First-principles data

| Formula | Symmetry | System | Method | Remark | Result |
|---|---|---|---|---|---|
| Sn2GeSi | R3m | Bi substituting for Sn (next to 1 Ge and 3 Si), 1 in 14 | r²SCAN | doubtful: it includes the strain energy of another functional's geometry | substitution energy 0.86 eV |
| rhombohedral Au4Ag (10-11) surface | R-3m, No. 166 | d_slab = 10.1 Å | PBE+D4 | - | DOS within ~0.2 eV of E_F 0.281 states/eV per atom |